Computed values

The (11-20) face of InGaSbAs in R3m (8.6 Å thin film) was studied in PBEsol, where its electron affinity χ equals 3.91 eV.

Within PBE+D3(BJ), K2Cd2O3 in P21/c is found to have a calculated band gap Eg of 0.67 eV.

Within rSCAN, Al2InGaP4 in P-42m (remark: doubtful: it includes the strain energy of another functional's geometry) is found to have an enthalpy of mixing ΔH_mix from the P-43m end members In3GaP4 and Al3GaP4 of 9.217 meV/atom.

Within optB88-vdW, a two-dimensional crystal of HfSn2Se6 in C2/m (2 ML) is found to have a reciprocal of the direction-averaged inverse hole effective mass of 0.279 mₑ.

Measurements on Te (P3121) find a vacancy formation energy of 0.8 eV (single crystal, approximate, from quenched-in acceptor concentration attributed to vacancies, quenching). Within PBEsol, a neutral vacancy in trigonal tellurium (supercell size: 27 atoms, reference: pure elements) (remark: doubtful) is found to have an energy of formation of 0.71 eV.

Cd4Se3S in P-43m was studied in PBEsol, where its atomic volume equals 27.3 Å^3/atom.

The (111) face of nickel (Ni) in Fm-3m (10.0 Å thin film) was studied in PBEsol (remark: doubtful), where its net magnetization equals 0.64 μ_B/atom.

Within SCAN, a bismuth dopant on a magnesium site in MgCdZnO3 in P3m1 (-1% (0001) epitaxial strain, dopant fraction 1/4) (remark: doubtful: it includes the strain energy of another functional's geometry) is found to have a substitution energy E_sub of 7.36 eV.

Within PBEsol, the (10-10) face of InAlO3 in P63/mmc (11.3 Å thin film) is found to have a calculated band gap Eg of 1.29 eV.

Within PBE, Li4C2PN3 in Amm2 is found to have a calculated band gap Eg of 2.24 eV.

The (100) surface of IrRh2Sn in I4/mmm (5.9 Å film) was studied in PBE, where its density of electronic states g(E) within roughly 0.2 eV on either side of the Fermi level equals 0.899 states/eV per atom.

Within PBE, a praseodymium dopant on a lanthanum site in La2NP in R-3m (1/14 substitution) is found to have a substitution energy E_sub of -0.22 eV.

Sr2Pb2BiAs2Cl3 in Cm was studied in PBE, where its atomic volume equals 31.0 Å^3/atom.

The (001) face of karrooite (magnesium dititanate) in Cmcm (15.2 Å thin film) was studied in SevenNet-0 (machine-learned potential), where its surface energy equals 1.03 J/m2.

VFeBi in F-43m was studied in PBEsol, where its highest Γ-point phonon frequency of the simulation cell equals 308.3 cm-1.

The (010) surface of TiSiO4 in Cmmm (9.5 Å film) was studied in PBE, where its electron affinity χ equals 6.77 eV.

Within HSEsol, ScInAl2O6 in R3 (remark: doubtful: it includes the strain energy of another functional's geometry) is found to have an enthalpy of mixing ΔH_mix from the R32 end members ScAlO3 and InAlO3 of -1.568 meV/atom.

Within SCAN, Sc6MgCdC2 in Fm-3m is found to have a calculated band gap Eg of 0.00 eV.

The (010) face of MgZnO2 in Cm (8.2 Å thin film) was studied in PBEsol, where its mean NN distance equals 1.921 Å, its film thickness measured between the outermost atomic centers equals 6.554 Å and its closest atom–atom distance equals 1.853 Å.

Within r2SCAN, a neutral magnesium vacancy in magnesite (magnesium carbonate) (supercell size: 40 atoms, reference: pure elements) is found to have an energy of formation of 10.19 eV.

Within PBE, the (110) surface of FeCu3 in P4/mmm (3.6 Å film) is found to have a density of electronic states g(E) within roughly 0.2 eV on either side of the Fermi level of 0.535 states/eV per atom, a spin polarisation near the Fermi level of -42.52 % and a maximum spin magnetic moment on a single atom of 2.798 Bohr magnetons.

FeCo3PtNi3 in P4mm was studied in AM05, where its density of electronic states g(E) within roughly 0.4 eV on either side of the Fermi level equals 1.134 states/eV per atom, its spin polarisation near the Fermi level equals -59.21 % and its maximum spin magnetic moment on a single atom equals 2.765 Bohr magnetons.

The (110) face of thortveitite-type indium digermanate in C2/m (5.3 Å thin film) was studied in PET-OMAD-S (machine-learned potential), where its surface energy equals 1.00 J/m2.

Within r²SCAN+SOC, a film, in (110) orientation, of AgSe (t ≈ 10 Å, outermost Se atoms replaced with Te) is found to have a work function φ of 5.55 eV.

The (001) face of C54 titanium disilicide (10.6 Å thin film) was studied in PBE, where its density of electronic states g(E) within roughly 0.2 eV on either side of the Fermi level equals 0.567 states/eV per atom.

Within r2SCAN, a two-dimensional crystal of Sn2GeSe6 in C2/m (2 ML) is found to have a VBM depth below vacuum of 6.12 eV.

The (11-20) face of Fe3Co2Ni in P-3m1 (6.0 Å thin film) was studied in PBE, where its density of electronic states g(E) within roughly 0.2 eV on either side of the Fermi level equals 0.783 states/eV per atom, its spin polarisation near the Fermi level equals -60.13 % and its maximum spin magnetic moment on a single atom equals 2.966 Bohr magnetons.

Within LDA, the (010) surface of ZrTi5N6 in C2/m (4.6 Å film) (remark: doubtful: it includes the strain energy of another functional's geometry) is found to have a surface energy of 3.41 J/m2.

Within MACE-MPA-0 (machine-learned potential), a sulfur dopant on a nitrogen site (next to 2 In and 4 Sc) in ScInN2 in P4/mmm (1/16 substitution) is found to have a substitution energy E_sub of 0.57 eV.

Within PBEsol+D3, a two-dimensional crystal of TlGa3Ge4Te4 in Cm (1-layer-thick film) (remark: doubtful) is found to have a VBM depth below vacuum of 4.76 eV.

The (001) surface of MoSi2-type Hf2Cu in I4/mmm (16.8 Å film) was studied in PBEsol (remark: doubtful: it includes the strain energy of another functional's geometry), where its surface energy equals 2.77 J/m2.

Within PBEsol, the (010) surface of TiNbB2 in Amm2 (9.8 Å film) is found to have a density of electronic states g(E) within roughly 0.2 eV on either side of the Fermi level of 0.635 states/eV per atom.